Relaxed structures from a DFT study of a free-standing (011) film of 8 cation layers cut from polar orthorhombic (Pca21) HfO2; polar axis c, with 3 × (O added as a peroxide) on each face per 37 Å² cell

They can include metastable forms, forms that only their symmetry keeps from distorting, and reference structures, such as a clean host or a free molecule. Many lattices were held, and may come from another functional. Learned potentials proposed many of the starting structures, and made any amorphous part.

A film (16 Hf and 38 O atoms), relaxed in r2SCAN+rVV10:
54
Lattice="5.2247 0 0 0 7.1084 0 0 0 28.8" pbc="T T F"
O 1.099 1.467 7.015
O 0.661 5.028 7.078
O 3.388 5.833 7.698
Hf 5.037 3.087 7.839
O 3.947 1.363 7.873
O 3.352 4.386 7.91
O 1.628 2.296 8.133
Hf 0.06 6.91 8.055
O 0.716 4.895 8.567
O 1.619 0.004 9.43
Hf 2.681 5.291 9.736
Hf 2.923 1.576 9.765
O 4.628 2.861 9.797
O 4.285 6.881 9.811
O 2.062 3.343 10.308
O 3.914 5.065 11.4
O 1.317 5.408 11.418
Hf 0.279 3.553 11.548
O 3.42 1.04 11.702
Hf 5.19 6.956 11.723
O 0.87 1.599 11.918
O 4.102 3.269 13.145
Hf 2.817 5.177 13.24
O 1.458 3.607 13.328
Hf 2.498 1.755 13.399
O 4.514 6.368 13.504
O 1.799 6.884 13.644
O 3.821 1.459 14.974
Hf 5.078 3.386 15.045
O 1.212 1.806 15.142
O 3.35 4.649 15.154
Hf 0.212 7.031 15.281
O 0.797 5.051 15.583
O 1.666 7.039 16.746
Hf 2.806 1.606 16.872
Hf 2.525 5.213 16.949
O 4.221 6.807 16.894
O 4.449 2.961 16.954
O 1.848 3.299 17.412
O 3.742 5.037 18.695
O 1.117 5.335 18.658
O 3.25 1.07 18.768
Hf 0.129 3.473 18.758
O 0.671 1.516 18.977
Hf 4.914 6.902 18.975
O 3.808 3.274 20.254
Hf 2.525 4.987 20.388
Hf 2.223 1.54 20.516
O 1.273 3.431 20.518
O 1.1 6.624 20.642
O 3.667 6.875 20.68
O 3.742 2.5 21.504
O 3.748 5.845 21.727
O 1.116 0.442 21.785
